At the DFT (PBEsol) level, Pt$_{2}$Pd$_{2}$Sn(001) surface (space group No. 12) (t$_{film}$ = 13.3 Å) shows a calculated band gap E$_{g}$ of 0.00 eV.
According to mBEEF, a Ge$_{Al}$ center in AlSb (sublattice concentration 1/27) (remark: doubtful) has a net magnetic moment of the simulation cell (spin only) of 0.250 Bohr magnetons and a maximum spin magnetic moment on a single atom of 0.032 Bohr magnetons.
At the PBEsol+SOC level, ScCr$_{2}$Ga$_{4}$(101) surface (space group No. 139) (t$_{film}$ = 3.9 Å) shows a density of states within about 0.2 eV of the Fermi energy of 0.905 states/eV per atom, a maximum spin magnetic moment on a single atom of 0.059 Bohr magnetons and a maximum absolute m$_{orb}$ over all atomic sites of 0.001 Bohr magnetons.
At the DFT (PBEsol) level, an Al$_{Zn}$ center in RuZn$_{4}$ (space group No. 87) (sublattice concentration 1/20) shows a substitutional energy of -0.67 eV.